{"compound": "nitrogen vacancy near the interface of (1-100)-oriented GaN with Si3N4", "system": "0.5 Å from interface 2 on the GaN side, at a site with 3 Ga and 1 Si nearest neighbours", "method": "r2SCAN meta-GGA", "remark": "one site in one model; a metastable level in HSE06; includes a wider rearrangement of the stack; involves a charge at which the stack's own anions bond to each other; not converged with the cell's size; the same calculation in HSE06 missed its lab check", "transition level above valence band of GaN (+3/+2) [eV]": 1.16}
{"compound": "V_N–2H complex near the Al2O3/GaN(0001) interface", "system": "Ga-face GaN(0001)/Al2O3, interface no. 1, 1.5 Å on the GaN side", "method": "r2SCAN meta-GGA", "remark": "one site in one model; one charge is only metastable; the same calculation in HSE06 missed its lab check", "transition level above valence band of GaN (+1/0) [eV]": 2.52, "transition level above valence band of GaN (-1/-2) [eV]": 3.21}
{"compound": "C replacing N near the interface between pseudomorphic Al0.25Ga0.75N and the GaN(0001) substrate", "system": "Ga-face GaN(0001)/Al0.25Ga0.75N, interface no. 1, 4.2 Å on the GaN side", "method": "HSE06 hybrid DFT", "remark": "one site in one model; this method missed its lab check", "transition level above valence band of GaN (+1/0) [eV]": 0.15, "transition level above valence band of GaN (0/-1) [eV]": 0.78}
{"compound": "N substituting for O near the SiO2/GaN interfaces on both polar faces", "system": "a-SiO2/GaN(0001) Ga-face, interface 1, 2.3 Å into the a-SiO2, site bonded to 2 Si", "method": "TASK", "remark": "one site in one model; one charge is only metastable; the same calculation in HSE06 missed its lab check", "transition level above valence band of GaN (+1/0) [eV]": -0.16}
{"compound": "near-interface H_i at the GaN(0001)/HfO2 interface", "system": "in GaN, 0.1 Å from interface 2 on its N face (000-1) facing HfO2, relaxed with 1 N bond(s) at charge +1 and 2 Hf bond(s) at charge -1", "method": "HSE06 hybrid DFT", "remark": "one site in one model; one charge is only metastable; the H stays a proton, with its electrons on the stack's own atoms; this method missed its lab check", "transition level above valence band of GaN (+1/0) [eV]": 3.83, "transition level below conduction band of GaN (+1/0) [eV]": -0.62, "transition level above valence band of amorphous HfO2 (+1/0) [eV]": 4.52, "transition level below conduction band of amorphous HfO2 (+1/0) [eV]": 1.04}
{"compound": "near-interface O_i at the GaN(0001)/Al2SiO5 interface", "system": "1.3 Å into the GaN from interface 2, the N face, (000-1), of GaN against Al2SiO5, bonded to 4 Ga at charge +2, bonded to 3 Ga at charge -2", "method": "r2SCAN meta-GGA", "remark": "one site in one model; a metastable level in HSE06; includes a wider rearrangement of the stack; the same calculation in HSE06 missed its lab check", "transition level above valence band of GaN (0/-1) [eV]": 2.04, "transition level above valence band of GaN (-1/-2) [eV]": 1.88}